Simulation summary

Crystal, Space group, Case, Theory, Remark, Result
Al vacancy complexed with substitutional O on the N site at the 180° (11-20) domain wall in wurtzite AlN, -, "armchair polarity inversion boundary, defect pair with q = -2 at (0.333, 0.667, 0) and (-0.333, 0.333, 0) in nonpolar parent coordinates, areal pair density 1/(107 Å²), migrating boundary held planar", HSE06 on r2SCAN+rVV10 geometries, not checked against measurements, barrier for the same area of wall without the defect 2.017 eV
(0001) face of ruthenium with 25% of its hcp hollows filled by oxygen in a 2×2 superstructure, -, "O atom (in CH3O3S; bonded to S, and to Ru of the surface; one of 3 alike) of reacted MeSO3H (split into CH3O3S (on Ru) and H (on O)), 0.99 nm⁻² coverage", PBEsol ΔSCF on r2SCAN+rVV10 geometries, not checked against measurements; other products may be lower, "core-level O 1s binding-energy shift (relative to O bonded to S in gaseous MeSO3H, after adding the adsorbate-free surface's work function) -0.95 eV"
C_O in W(110)/m-HfO2(010)/W(110) (O excess of 5.6 nm⁻²), -, "d = 1.5 Å from the electrode's outermost plane, interface 1, 2 Hf + 2 W coordination, 9.4×10¹³ cm^-2", DFT (r2SCAN), one site in one model; only its sign was checked against measurements, shift of the electron barrier (positive if the effective work function rises) 0.11 eV
"CH3/Ti5Si3(0001), Si/Ti-terminated surface", -, 1.44 nm² of surface per periodic cell, optB88-vdW//rev-vdW-DF2, not checked against measurements; the surface itself rearranges; its magnetic state may differ from rev-vdW-DF2's, mean adsorption energy per adsorbate (negative if bound) (11.8 per nm²) -1.48 eV
Fe (elemental iron), Im-3m, pure shear stress on the (112) plane in the [-1-11] direction, DFT (PBEsol), -, volume change (at 1.4% shear strain) 0.0 %; volume change (at 3.5% shear strain) 0.0 %; volume change (at 7% shear strain) 0.2 %; volume change (at 10.5% shear strain) 0.5 %; volume change (at 14% shear strain) 0.9 %; volume change (at 17.5% shear strain) 1.3 %
Langmuir-Hinshelwood step hfac* + N2H4* → Hhfac* + NH2NH* on Rh(111), -, "Hhfac: hexafluoroacetylacetone (enol), hfac: hexafluoroacetylacetonate", harmonic transition-state theory on rev-vdW-DF2, this method missed its lab check on barriers; the saddle has no imaginary mode on a rigid slab; a lower minimum lies just before the saddle, "log10 of the forward rate constant in s⁻¹ (200 °C, per site at unit coverages) 13.0; log10 of the forward rate constant in s⁻¹ (300 °C, per site at unit coverages) 12.8; log10 of the forward rate constant in s⁻¹ (400 °C, per site at unit coverages) 12.6"
interstitial O in a stack of amorphous HfO2 between TaN(001) electrodes, -, "1.9 Å from the electrode's outer plane at interface 2, 8.0×10¹³ per cm²", hybrid DFT (HSE06), one site in one model; includes a wider rearrangement of the stack; only its sign was checked against measurements, shift of the electron barrier (positive if the effective work function rises) -0.13 eV
diamond cubic elemental silicon, Fd-3m, "substitutional Zn dopant adjacent to a Fe interstitial (Zn(Si)–Fe(i)), total magnetic moment 4 μB for q = 0 and 3 μB for q = -1", HSE06 + one-dimensional multiphonon theory, "the carrier changes its orbital on the way; from an extrapolated curve; other routes probably dominate; such values missed their lab check badly, and real capture can be far faster", direct multiphonon capture cross-section at 300 K (electron capture at charge 0) 3.1e-17 cm²; direct multiphonon capture cross-section at 150 K (electron capture at charge 0) 2.8e-18 cm²; direct multiphonon capture cross-section at 450 K (electron capture at charge 0) 1.2e-16 cm²; direct multiphonon capture coefficient at 300 K (electron capture at charge 0) 6.4e-10 cm³/s; activation energy of the capture cross-section near 300 K (electron capture at charge 0) 0.09 eV
Al(CH3)F(ads) → AlF(ads) + CH3(ads) on RuAl(100) with Al termination, -, -, harmonic transition-state theory on r2SCAN+rVV10//rev-vdW-DF2, the same calculation in rev-vdW-DF2 missed its lab check on barriers, "log10 of the forward rate constant in s⁻¹ (200 °C) 2.2; log10 of the forward rate constant in s⁻¹ (300 °C) 4.0; log10 of the forward rate constant in s⁻¹ (400 °C) 5.3; log10 of the backward rate constant in s⁻¹ (300 °C, per site at unit coverages) 10.1"
AlH2* on Al/Sc-terminated Al3Sc(111), -, -, rev-vdW-DF2, "some starts fell apart, so it may be short-lived", net Bader charge on the adsorbate -0.22 e; work function change on adsorption (one adsorbate per 1.16 nm²) 0.17 eV; highest harmonic wavenumber of the adsorbate 1885 cm-1
amorphous In-Ga-Zn-O (In:Ga:Zn = 4:1:1), -, "O atom (neighbours In at 2.09 Å (which has 5 O), In at 2.18 Å (5 O), In at 2.27 Å (5 O), In at 2.41 Å (5 O); 2.61 Å from the defect) at an O vacancy (charge 0; the missing O was bonded to 2 In and 1 Ga; nearest metals In at 1.6 Å, In at 1.8 Å, Ga at 2.8 Å, In at 3.2 Å and In at 3.9 Å)", LAK ΔSCF on r2SCAN geometries, not checked against measurements; a learned potential made the glass; includes a lasting rearrangement of the glass, core-level O 1s binding-energy shift (relative to its element's mean in the defect-free film) 0.05 eV
amorphous In-Ga-Zn-O (In:Ga:Zn = 2:1:3), -, "Zn atom (bonded to 4 O and 1 H; to 4 O without the defect; 1.86 Å from the defect) at interstitial H (charge -1; as H on metal; nearest metals Zn at 1.6 Å, Zn at 1.9 Å, Zn at 2.8 Å, Zn at 3.0 Å and In at 3.1 Å)", DFT (r2SCAN), such values missed their lab check; a learned potential made the glass; the structure isn't a minimum in HSE06; usually not the lowest form at this charge, quadrupole coupling C_Q of ⁶⁷Zn -17.9 MHz; field-gradient asymmetry η 0.69